Compound	Space group	Functional	Result	measured
PbGeTe2	R-3m, No. 166	r2SCAN+rVV10	density 7.35 g/cm³; cohesive energy 3.25 eV/atom	-
strontium palladium arsenide SrPd3As	P4mm, No. 99	r2SCAN meta-GGA	density 8.02 g/cm³; energy above competing phases 23 meV/atom; cohesive energy 4.13 eV/atom; states at Fermi level 0.40 per eV per atom	-
defect chalcopyrite CdAl2Se4	I-4	rev-vdW-DF2	density 4.44 g/cm³; energy above competing phases -37 meV/atom	density = 4.54 g/cm³ (defect chalcopyrite)
KNaV2O6	C2/c	r2SCAN meta-GGA	density 2.91 g/cm³; energy above competing phases -13 meV/atom; cohesive energy 5.37 eV/atom	-
In2GeP2	R3m, No. 160	r2SCAN meta-GGA	density 4.78 g/cm³; cohesive energy 3.32 eV/atom	-
Na6ZnGe2	C2/m	r2SCAN meta-GGA	density 2.60 g/cm³; energy above competing phases -18 meV/atom; cohesive energy 1.90 eV/atom; states at Fermi level 0.01 per eV per atom	-
BaNi2Al9	P6/mmm	r2SCAN meta-GGA	density 3.86 g/cm³; energy above competing phases -10 meV/atom; cohesive energy 4.04 eV/atom; states at Fermi level 0.32 per eV per atom	density = 3.8 g/cm³ (single crystal, measured density)
zinc chromium oxide ZnCrO4	Cmcm, No. 63	r2SCAN+rVV10	density 4.29 g/cm³; energy above competing phases -58 meV/atom; cohesive energy 4.61 eV/atom	-